| Crystal | Symmetry | Functional | Result |
|---|---|---|---|
| triclinic Cs2HgSb4S8 | P-1, #2 | r²SCAN+rVV10 | mean Bader basin volume (Cs) 38.5 Å³; mean Bader basin volume (Hg) 24.1 Å³; mean Bader basin volume (Sb) 24.9 Å³; mean Bader basin volume (S) 31.2 Å³ |
| triclinic IrSi4P4 | P1, #1 | DFT-r2SCAN | mean Bader basin volume (Ir) 21.1 Å³; mean Bader basin volume (Si) 10.0 Å³; mean Bader basin volume (P) 22.8 Å³ |
| Ba2Pd3Ga4Ge | P-4m2 | DFT-r2SCAN | mean Bader basin volume (Ba) 25.1 Å³; mean Bader basin volume (Pd) 23.6 Å³; mean Bader basin volume (Ga) 18.0 Å³; mean Bader basin volume (Ge) 22.5 Å³ |
| hexagonal AgZn3Al3 | P6_3/m, #176 | DFT-r2SCAN | mean Bader basin volume (Ag) 19.3 Å³; mean Bader basin volume (Zn) 15.6 Å³; mean Bader basin volume (Al) 14.3 Å³ |